Simulation summary

DFT (LDA) run on MoVS4 in Pmmn, sheet, 1 layer finished: heat of formation = -1.08 eV/atom
MACE-MPA-0 (machine-learned potential) run on Al3InSb4 in P-43m, P substituting for Sb, 1 in 16 finished: substitution energy E_sub = -0.45 eV
r2SCAN+rVV10 run on BaSr3Si8 in No. 155 finished: bulk elastic modulus = 63 GPa
DFT (LDA) run on HfTiS2Se2 in P2/m, neutral Ti interstitial, 24-atom cell, from the pure elements (remark: doubtful: it includes the strain energy of another functional's geometry) finished: energy of formation = -2.33 eV
DFT-PBEsol run on rock-salt CrN in Fm-3m, (110) surface, 7.2 Å film (remark: not the ground state; doubtful: the cells may be in different spin or electronic states, so their differences needn't come from the stated change) finished: magnetic moment per atom = 0.38 Bohr magnetons per atom
PBE+D3(BJ) run on tolbachite (CuCl2), atomically thin sheet, 3 layers finished: magnetic moment per atom = 0.33 Bohr magnetons per atom
PBE0@PBE run on BiOBr, atomically thin sheet finished: ionisation energy = 8.32 eV
PET-OMat-S (machine-learned potential) run on 1T-PtSe2 in P-3m1 (remark: doubtful: it includes the strain energy of another functional's geometry) finished: heat of formation = -0.38 eV/atom